Formula & Space group & Case & Method & Remark & Result \\
\hline
MnAgGa & #194 & - & PET-OMat-S (machine-learned potential) & without LO-TO splitting & highest optical phonon frequency at Γ 205 cm-1 \\
Ti$_{3}$NbMoGa$_{3}$ & #99 & - & r2SCAN & - & formation energy per atom -0.25 eV/atom \\
InGa$_{3}$AsBi$_{3}$ & #38 & (001)-plane biaxial strain: +1% & r2SCAN & - & energy relative to the unstrained structure 1.196 meV/atom; average of the two in-plane principal stresses (tension taken as positive) 0.623 GPa \\
W$_{4}$Ni$_{3}$ & #191 & - & EAM (force field) & - & C44 68.64 GPa; Hill-averaged Poisson ratio 0.298; isotropic aggregate V$_{P}$ 4.736 km s⁻¹; polycrystalline transverse sound velocity 2.540 km s⁻¹; Debye temperature (elastic) 348.5 K \\